Calculated properties

Formula  Space group  System  Theory  Remark  Surface formation energy [J/m²]
RbCuO2 (rubidium copper oxide)  Cmcm  (100) surface, 12.1 Å thick  GGA-PBEsol  -  0.24
La-Cu-Ga compound La2Cu2Ga  P4/mbm  (101) surface, 5.2 Å thick  r²SCAN  -  0.96
(11-20)-oriented Zr4AlC2Sb surface  P-6m2  8.3 Å thick  PET-MAD-S 1.6 (machine-learned potential)  -  1.97
(11-20)-oriented Mg2Zn3SSe4 surface  R3m  6.0 Å thick  r2SCAN+SOC  doubtful: it includes the strain energy of another functional's geometry  0.49
La2Ru2Al  Immm  (100) surface, 8.0 Å film  HSE  doubtful: it includes the strain energy of another functional's geometry  1.08
NpAs  Fm-3m  (001) surface, 8.6 Å film  GGA-PBEsol  -  1.07
Hf6CuAs2 (hafnium copper arsenide)  P-62m  (10-10) surface, 12.7 Å thick  GGA-PBEsol  -  1.92
Sr-In-Ga compound Sr3In4Ga2  C2/m  (010) surface, 7.3 Å thick  HSE  doubtful: it includes the strain energy of another functional's geometry  0.71
(110)-oriented Cu2HgGeS2Se2 surface  Fmm2  14.0 Å thick  r²SCAN  -  0.60
Mo2CSi  P-6m2  (11-20) surface, 5.9 Å film  PET-MAD-S 1.6 (machine-learned potential)  -  2.68
(10-10)-oriented NaClF2 surface  R-3m  8.6 Å thick  PET-MAD-S 1.6+D3(BJ) (machine-learned potential)  -  0.40
(010)-oriented YB2C surface  Pbam  13.6 Å thick  GGA-PBEsol  -  3.02
(100)-oriented sodium zinc arsenate surface  I-4  5.1 Å thick  LDA  doubtful: it includes the strain energy of another functional's geometry  0.48
CaSn2  R-3m  (11-20) surface, 4.4 Å film  r²SCAN  -  0.69
CaMg5As4  P-3m1  (11-20) surface, 8.6 Å film  PET-OMAD-S (machine-learned potential)  -  0.81
Hf2FePtSb2  I-42d  (110) surface, 8.8 Å film  GGA-PBEsol  -  1.83
SrZrPdTe3 (strontium zirconium palladium telluride)  P2_1/m  (010) surface, 6.2 Å thick  LDA  doubtful: it includes the strain energy of another functional's geometry  0.83
NaAgC2 (sodium silver carbide)  P4/mmm  (110) surface, 13.1 Å thick  PBEsol+D3  doubtful: it includes the strain energy of another functional's geometry  0.41
ScFeC2 (scandium iron carbide)  P4/nmm  (100) surface, 9.9 Å thick  LDA  doubtful: it includes the strain energy of another functional's geometry  2.54
TaSn2  Fddd  (100) surface, 5.6 Å film  GGA-PBEsol  -  1.20
Ru-Rh-Pt compound Ru2Rh3Pt4  C2/m  (100) surface, 10.9 Å thick  optB88-vdW  doubtful: it includes the strain energy of another functional's geometry  2.96
Ba-Zn-Al-Sn compound BaZn2AlSn  I4mm  (100) surface, 4.6 Å thick  r2SCAN+D3(BJ)+SOC  -  0.91
Zr2IrPtSi2 (zirconium iridium platinum silicide)  Pmn2_1  (100) surface, 7.8 Å thick  r2SCAN+rVV10+SOC  -  2.75
(010)-oriented ordered LiBr0.5I0.5 surface  Cm  4.3 Å thick  HSE  -  0.12
RuIn3  Pnma  (100) surface, 10.9 Å film  r²SCAN  -  1.25
La-Ir-Au compound La3IrAu  Cmcm  (100) surface, 8.3 Å thick  HSE  doubtful: it includes the strain energy of another functional's geometry  0.93
Mg-Sc-Ag compound MgSc4Ag5  P4/mmm  (101) surface, 9.8 Å thick  r²SCAN  -  1.42
(11-20)-oriented MgZn3Se3Te surface  R3m  6.2 Å thick  HSE  -  0.37
Sr-Rh-Zn compound Sr2RhZn  R3m  (11-20) surface, 6.5 Å thick  HSE  doubtful: it includes the strain energy of another functional's geometry  0.66
Fe-Pt-Ni compound FePt2Ni  I-4m2  (100) surface, 9.3 Å thick  LDA  doubtful: it includes the strain energy of another functional's geometry  2.55
Sc3Rh2  P-3m1  (0001) surface, 5.5 Å film  r2SCAN+rVV10  doubtful: it includes the strain energy of another functional's geometry  1.13
(110)-oriented RbCl2F surface  P4/mmm  14.0 Å thick  PET-MAD-S 1.6 (machine-learned potential)  -  0.12